DFT results

## LaBiO2Te [I4mm], neutral Bi-on-La antisite, 25-atom cell
r2SCAN+rVV10 results
computed max. energy gap near EF: 1.214 eV
computed occupied-unoccupied gap: 1.214 eV

## ZnReF6 [R-3]
PBEsol results
computed max. energy gap near EF: 1.397 eV
computed occupied-unoccupied gap: 1.397 eV

## InAgRbCl₆ [C2], (100) facet, thickness t = 10.4 Å
r2SCAN results
vacuum work function: 6.59 eV

## Fe₅Cr₄ [I4/mmm], (110) facet, thickness t = 11.8 Å
PBEsol results
density of states within about 0.2 eV of the Fermi energy: 1.055 states/eV per atom
spin polarisation near the Fermi level: 3.52 %
maximum local spin moment: 2.418 μ_B

## CaGaAsO [P63mc]
HSE06 results
remark: doubtful: two programs disagree under PBEsol
conduction-band effective mass: 0.28 m_0

## Cu₆Ni₆La [C2/m], substitutional Co impurity at the Ni site (12-fold site), substitution level 1/12
AM05 results
density of states within about 0.4 eV of the Fermi energy: 0.915 states/eV per atom
spin polarisation near the Fermi level: -15.36 %
maximum local spin moment: 1.307 μ_B

## SrO₆Cl₂ [Fdd2], substitutional S impurity at the Cl site, substitution level 1/8
HSE06 results
remark: doubtful
computed max. energy gap near EF: 3.175 eV

## RuNbTa₂ [Fm3̄m], (110) facet, thickness t = 6.8 Å
HISS+SOC results
density of states within about 0.2 eV of the Fermi energy: 0.570 states/eV per atom

## PbCa₂Br₆ [P3̄1m]
PBEsol results
computed bandgap energy: 3.51 eV

## YAu4 [C2/m], (100) surface, 10.0 Å film
PBEsol results
surface energy: 1.45 J/m2

## V₃Ba₂O₉ [P2₁]
r2SCAN+rVV10 results
E_form: -3.00 eV per atom

## CaInVF6 [P312], neutral Xe interstitial, 27-atom cell
r2SCAN results
net spin magnetisation per cell: 6 μ_B
maximum local spin moment: 1.909 μ_B

## TaTiN [P3m1]
r2SCAN results
unit-cell edge length a: 3.026 angstrom
lattice constant c: 4.835 angstrom

## NbRh2Zn [I4/mmm], (100) surface, 6.1 Å film
r2SCAN+D3(BJ)-ATM results
surface energy: 2.70 J/m2

## BiAlTe3 [P21/m], (010) surface, 12.4 Å film
PET-OMat-S (machine-learned potential) results
surface energy: 0.14 J/m2

## Ti3Pt [Pm-3n], Mg substituting for Pt, 1 in 8
HSE06 results
density of states within about 0.4 eV of the Fermi energy: 0.818 states/eV per atom

## CuMn₂As₂O₈ [P1̄], neutral vacant O site (site 4 of 4), calculated in a cell of 26 atoms
PBEsol results
net spin magnetisation per cell: 18 μ_B
maximum local spin moment: 4.001 μ_B

## AlCd₂AgTe₄ [I4̄2m], substitutional Bi impurity at the Te site, substitution level 1/16
rVV10 results
remark: doubtful: it includes the strain energy of another functional's geometry
energy of substitution: 1.65 eV

## CaH₂CdO₂Cl₂ [P3m1], neutral vacant H site (site 2 of 2), 32-site supercell, all Δμ = 0 relative to the elemental phases
PET-OMat-S (machine-learned potential) results
formation energy: 2.58 eV

## GaAl₃Ge₄Se₄ [Pm]
PBEsol+D3(BJ) results
reciprocal of the direction-averaged inverse hole effective mass: 0.170 m_0

## NiCo₂HfSi₅ [P3m1], neutral vacant Si site (site 4 of 5), calculated in a cell of 36 atoms
PBEsol results
density of states within about 0.4 eV of the Fermi energy: 0.357 states/eV per atom

## ZnMgCd₂Y₄As₄O₄ [I4̄2m]
HSE06 results
ρ_calc: 5.831 g/cc
mean distance to the closest neighbouring atom: 2.460 angstrom
unit-cell edge length a: 5.708 angstrom
lattice constant c: 18.07 angstrom
mean Zn–neighbor distance (8 nearest neighbors): 2.752 angstrom
mean Mg–neighbor distance (8 nearest neighbors): 2.773 angstrom

## TaW5Mo2 [Pbam]
r2SCAN results
unit-cell edge length a: 6.355 angstrom
unit-cell parameter b: 12.74 angstrom
lattice constant c: 3.172 angstrom

## SrAuP [I-4m2], neutral P vacancy, 30-atom cell
vdW-DF2 results
density of states within about 0.4 eV of the Fermi energy: 0.230 states/eV per atom

## TiPd4 [I4/m], (110) surface, 4.4 Å film
r2SCAN results
surface energy: 1.91 J/m2

## kesterite-type CZTS, substitutional Fe impurity at the Zn site, substitution level 1/4
r2SCAN+rVV10 results
energy of substitution: 0.85 eV

## AuRb₅O₂Te [P4/mmm]
r2SCANh results
computed bandgap energy: 2.09 eV

## Mn2Fe3Al4, (10-10) film, about 14 Å thick (on the ordered crystal's own axes), with In for the outermost Al
r2SCAN results
remark: doubtful
total magnetic moment per atom: 1.28 μB per atom

## Ni₂TaMg [P4/mmm]
r2SCAN results
E_form: -0.17 eV per atom

## In₂Ti₆O [P3̄m1], (101̄0) facet, thickness t = 10.2 Å
HSE06 results
computed bandgap energy: 0.00 eV

## Sc2ZnO4 [Fd-3m]
HSE06 results
computed max. energy gap near EF: 4.892 eV
computed occupied-unoccupied gap: 4.892 eV

## ZnCd₂MgTe₄ [Pmm2], neutral vacant Mg site, calculated in a cell of 32 atoms
PBEsol results
remark: doubtful: the moment doesn't fit the electron count, so bands are partly filled on this k-mesh
net spin magnetisation per cell: 0.526 μ_B
maximum local spin moment: 0.051 μ_B